HSE06 gives an Al atom occupying a Mg lattice site in MgHgZn2S4 (I-42m) an E(+/0) - E_VBM of 2.65 eV and an E_CBM - E(+/0) of 0.03 eV.
HSE06 gives a Sb atom occupying a Sn lattice site in Li2CdSnS4 (Pmn2_1) (remark: further charges may be stable) an E(+/-) - E_VBM of 2.17 eV and an E_CBM - E(+/-) of 0.89 eV.
HSE06 gives Fe on Mg's site in MgBeS2 (I-42d) an E(+/0) - E_VBM of 0.87 eV, an E_CBM - E(+/0) of 3.31 eV, an E(0/-) - E_VBM of 3.74 eV and an E_CBM - E(0/-) of 0.44 eV.
r²SCAN with HSE06 band edges gives a vacancy on the Bi sublattice in BiTa3O9 (P2_1/m) (remark: By its imaginary polar vibration the perfect crystal would distort at 0 K, and these numbers are for the undistorted form) an E(+/3-) - E_VBM of 0.83 eV and an E_CBM - E(+/3-) of 3.42 eV.
HSE06 gives interstitial H in Zn2SiO4-III (Pnma) an E(+/-) - E_VBM of 4.44 eV and an E_CBM - E(+/-) of 0.26 eV.
HSE06 predicts that a Li interstitial defect in potassium metaphosphate (P2_1/c) (remark: further charges may be stable) has an E(+/0) - E_VBM of 6.06 eV and an E_CBM - E(+/0) of 0.98 eV.
HSE06 gives a Fe interstitial defect in tungstia (P2_1/c) (remark: further charges may be stable) an E(4+/3+) - E_VBM of 0.19 eV, an E_CBM - E(4+/3+) of 2.87 eV, an E(3+/2+) - E_VBM of 2.10 eV, an E_CBM - E(3+/2+) of 0.96 eV, an E(2+/+) - E_VBM of 2.44 eV and an E_CBM - E(2+/+) of 0.62 eV.
HSE06 predicts that the complex formed by a P atom occupying a Si lattice site and a F atom occupying an O lattice site in zirconium(IV) silicate (I4_1/amd) has an E(2+/0) - E_VBM of 3.86 eV and an E_CBM - E(2+/0) of 2.60 eV.
HSE06 gives an As atom occupying a S lattice site in CsCuS4 (P2_12_12_1) (site 4a at 0.15 0.36 0.85) an E(+/0) - E_VBM of 0.53 eV, an E_CBM - E(+/0) of 2.32 eV, an E(0/-) - E_VBM of 1.46 eV and an E_CBM - E(0/-) of 1.39 eV.
HSE06 gives interstitial In in In2S3 (I41/amd) (remark: further charges may be stable) an E(3+/2+) - E_VBM of 1.72 eV, an E_CBM - E(3+/2+) of 0.15 eV, an E(2+/+) - E_VBM of 1.80 eV, an E_CBM - E(2+/+) of 0.07 eV, an E(+/0) - E_VBM of 1.85 eV and an E_CBM - E(+/0) of 0.02 eV.
HSE06 predicts that a Ge-on-Mg antisite defect in double perovskite La2MgGeO6 has an E(2+/0) - E_VBM of 4.27 eV, an E_CBM - E(2+/0) of 1.72 eV, an E(0/2-) - E_VBM of 5.58 eV and an E_CBM - E(0/2-) of 0.42 eV.
r²SCAN with HSE06 band edges gives a vacancy on the S sublattice in antifluorite sodium monosulfide (Fm-3m) (remark: further charges may be stable) an E(2+/+) - E_VBM of 1.47 eV, an E_CBM - E(2+/+) of 2.06 eV, an E(+/0) - E_VBM of 2.58 eV and an E_CBM - E(+/0) of 0.95 eV.
HSE06 predicts that a vacancy on the Ag sublattice in silver orthothiophosphate (Pmn2_1) (site 4b at 0.22 0.3 0.45) has an E(0/-) - E_VBM of 0.14 eV and an E_CBM - E(0/-) of 2.10 eV.
r²SCAN gives the complex formed by an In atom occupying a Ga lattice site and a Fe atom occupying a Ga lattice site in gallium mononitride an E(+/0) - E_VBM of 0.07 eV and an E(0/-) - E_VBM of 2.50 eV.
DD-RSH-CAM gives an Al-on-N antisite defect in Al17O21N3 (P1) (site 1a at 0.48 0.24 0.51) (remark: further charges may be stable) an E(4+/3+) - E_VBM of 0.22 eV, an E_CBM - E(4+/3+) of 7.31 eV, an E(3+/0) - E_VBM of 6.16 eV, an E_CBM - E(3+/0) of 1.38 eV, an E(0/-) - E_VBM of 6.27 eV and an E_CBM - E(0/-) of 1.27 eV.
DD-RSH-CAM gives B at a substitutional site in 4H-germanium (site 4e at 0 0 0.09) an E(0/-) - E_VBM of 0.02 eV and an E_CBM - E(0/-) of 0.49 eV. As measured, Ge (Fd-3m) has a defect level above the valence band of 0.0104 eV (for B, 300 K, acceptor) and a defect level above the valence band of 0.01 eV (for B, acceptor ionization energy).
HSE06 predicts that a Se-on-Zn antisite defect in Zn8Se7S (F-43m) (site 16e at 0.62 0.62 0.62) (remark: further charges may be stable) has an E(2+/+) - E_VBM of 0.13 eV, an E_CBM - E(2+/+) of 2.33 eV, an E(+/0) - E_VBM of 0.41 eV, an E_CBM - E(+/0) of 2.05 eV, an E(0/2-) - E_VBM of 1.86 eV and an E_CBM - E(0/2-) of 0.60 eV.
r²SCAN with HSE06 band edges predicts that a H interstitial defect in lithium hexafluorotantalate (R-3) has an E(+/-) - E_VBM of 6.59 eV and an E_CBM - E(+/-) of 2.02 eV.
HSE06 predicts that a vacancy on the Ba sublattice in Ba3Sb2S7 (C2/c) (site 8f at 0.13 0.26 0.44) (remark: further charges may be stable) has an E(4+/2+) - E_VBM of 0.06 eV, an E_CBM - E(4+/2+) of 2.73 eV, an E(2+/0) - E_VBM of 0.70 eV, an E_CBM - E(2+/0) of 2.09 eV, an E(0/2-) - E_VBM of 1.27 eV and an E_CBM - E(0/2-) of 1.51 eV.
r²SCAN with HSE06 band edges gives Ti on Al's site in CaAlSiO4F (C2/c) an E(2-/3-) - E_VBM of 7.19 eV and an E_CBM - E(2-/3-) of 0.08 eV.
HSE06 predicts that a vacancy on the Mg sublattice in spinel magnesium scandium selenide has an E(2+/2-) - E_VBM of 0.50 eV and an E_CBM - E(2+/2-) of 1.53 eV.
HSE06 predicts that a Cl atom occupying an O lattice site in tetragonal lead(II) titanate (P4mm) (site 1b at 0.5 0.5 0.84) (remark: further charges may be stable) has an E(+/0) - E_VBM of 2.32 eV and an E_CBM - E(+/0) of 0.80 eV.
r²SCAN with HSE06 band edges gives a C atom occupying an As lattice site in Ti2Rh2SbAs (Pm) (site 1a at 0.25 0 0.24) (remark: further charges may be stable) an E(+/-) - E_VBM of 0.21 eV and an E_CBM - E(+/-) of 1.28 eV.
r²SCAN+rVV10 with HSE06 band edges predicts that a native Sr interstitial in Sr3TeS2 (Immm) (remark: further charges may be stable) has an E(2+/+) - E_VBM of 2.48 eV, an E_CBM - E(2+/+) of 0.16 eV and an E_CBM - E(+/0) of 0.04 eV.